DFT results

DFT-LDA gives Hf2TiSiC4 (space group P3m1) (P3m1 order with 30% unlike pairs) a mean electron mass of 0.62 electron masses.
AM05 predicts that anticotunnite dilithium oxide (ε_biax = +3% in the (100) plane, all other strains zero) has a mean electron mass of 0.73 electron masses.
hybrid DFT (HSE06) gives MnRh (space group Pm-3m) a density of states within about 0.4 eV of the Fermi level of 0.655 states/eV per atom, a spin polarisation near the Fermi level of 45.79 % and a largest spin moment on one atom of 4.133 μB. In experiments on MnRh (tetragonal CuAu (L1_0) type, P4/mmm), the ordered moment is 2.3 μB (for Mn, 77 K, neutron diffraction).
MACE-MPA-0 (machine-learned potential) predicts that Mo₅RuGe₂ (space group P4̄m2) has a bulk modulus of 278 GPa.
DFT (r2SCAN) gives CdZrN2 (space group I41/amd) an energy of formation of -0.9 eV per atom.
DFT (PBEsol) predicts that V₂Fe (space group P3̄m1) (fixed V₂Ru cell) has a net moment of 0.0 μB per atom.
DFT (PBEsol) predicts that Zr₂NbMn₂ (space group Immm) has a volume of 17 Å³ per atom.
MACE-MPA-0 (machine-learned potential) predicts that CaNiO₂ (space group P4/mmm) has a volume of 12 Å³ per atom.
DFT (r2SCAN) gives Cs3InF6 (space group I4/mmm) (remark: doubtful: two programs disagree under PBEsol) a refractive index at 193 nm of 1.733.
hybrid DFT (HSE06) gives ordered Zr₀.₇₅Ti₀.₂₅O₂ (space group P4̄3m) (under an applied pressure of 5 GPa) (remark: doubtful: two programs disagree under PBEsol) a mean electron mass of 2.45 electron masses.
PET-MAD-S 1.6 (machine-learned potential) predicts that InSc₂Al₄N₇ (space group R3m) (ε_biax = +2% in the (0001) plane, all other strains zero) has an energy relative to the unstrained cell of 12.12 meV/atom and a mean in-plane stress, positive in tension of 7.663 GPa.
hybrid DFT (HSE06) gives elemental bismuth-IV (ε_biax = -2.25% in the (010) plane, all other strains zero) a theoretical band gap of 0.0 eV. As measured, Bi (phase not stated) has a band gap of 0.8 eV (monolayer, planar honeycomb bonded to SiC(0001), topologically nontrivial gap).
DFT (r2SCAN) predicts that Ta₄Os₂NiPdSn₄ (space group I4̄) (biaxially strained by +1.5% in the (001) plane) has a theoretical band gap of 0.6 eV.
SCAN+rVV10 predicts that Ba₃Bi₂O₇ (space group I4/mmm) (biaxially strained by +3% in the (001) plane) has a density of states within about 0.4 eV of the Fermi level of 0.148 states/eV per atom.
DFT (PBEsol) predicts that Sc₂Cu₂Al₂InSn (space group Cmmm) (biaxially strained by +1.5% in the (100) plane) has a density of states within about 0.2 eV of the Fermi level of 0.449 states/eV per atom, an energy relative to the unstrained cell of 3.732 meV/atom and a mean in-plane stress, positive in tension of 2.254 GPa.
BEEF-vdW gives BaAl2SnO6 (space group P4/mmm) (at 8 GPa) a theoretical band gap of 0.0 eV.
hybrid DFT (HSE06) gives CaZrSeO₆ (space group P312) (biaxially strained by -1.6% in the (112̄0) plane) (remark: doubtful) a hole mass (harmonic mean over directions) of 5.030 m_e.
PBEsol+DMFT predicts that BaSrAgCuO4 (space group Pmmm) (+3.6% shear strain between [100] and [001]) has a largest lasting moment of a d shell in the paramagnet of 0.016 μB, a largest instantaneous moment of a d shell of 0.392 μB and a mass enhancement of the quasiparticles of 1.004.
DFT (PBEsol) predicts that HfZrSnO6 (space group P3m1) has a volume of 11 Å³ per atom.
DFT-LDA gives BaCo2Si (space group P63/mmc) (-2.4% biaxial strain in the (0001) plane) (remark: doubtful) an energy relative to the unstrained cell of 16.87 meV/atom and a mean in-plane stress, positive in tension of -6.164 GPa.
vdW-DF-C09 predicts that Hf₃Zr₃AgSb₂ (space group P6̄2m) has a density of states within about 0.2 eV of the Fermi level of 0.699 states/eV per atom.
DFT (r2SCAN) predicts that LaAgIn₄Ga₂ (space group P4/mmm) has a density of 7.372 g/cm³, a mean distance to the nearest neighbour of 2.794 Å, a lattice constant a of 4.786 Å, a lattice constant c of 8.313 Å and a mean distance from the Ag site to its 8 nearest neighbours of 2.838 Å.
DFT (r2SCAN) predicts that B19 WIr has an energy of formation of -0.3 eV per atom.
DFT (r2SCAN) predicts that NiAg₂Cu₄ (space group R3m) has a density of states within about 0.2 eV of the Fermi level of 0.404 states/eV per atom, a spin polarisation near the Fermi level of -25.98 % and a largest spin moment on one atom of 0.510 μB.
DFT (r2SCAN) predicts that LaZnPO (space group R-3m) has an energy of formation of -2.1 eV per atom.
r2SCAN+D3(BJ) gives carbon bisulfide (space group Pbcn) (under an applied pressure of 2 GPa) a volume of 22 Å³ per atom.
DFT (PBEsol) predicts that FeCo₂Sn (space group P4/mmm) has an energy of formation of 0.0 eV per atom.
HSE06+BSE predicts that KAlSiO₄ (space group I4̄) (biaxially strained by -0.5% in the (001) plane) has a binding energy of the lowest direct exciton of 1.113 eV, a reflectance at 589 nm of 5.341 % and a refractive index at 589 nm of 1.601. In experiments on unstrained KAlSiO4 (kalsilite, P63), the refractive index is 1.542 (at 589 nm).
r2SCAN+rVV10 predicts that HMnOI (space group Pmc21) has a largest spin moment on one atom of 4.522 μB.
vdW-DF-cx gives Li₂Ba₇Pb₂P₁₂O₄₀ (space group P1̄) an energy of formation of -2.7 eV per atom.
DFT (r2SCAN) predicts that Ca₂AlNbO₆ (space group Fm3̄m) has an energy of formation of -3.3 eV per atom.
rev-vdW-DF2 gives NbMoS₄ (space group R3m) a density of states within about 0.2 eV of the Fermi level of 0.450 states/eV per atom.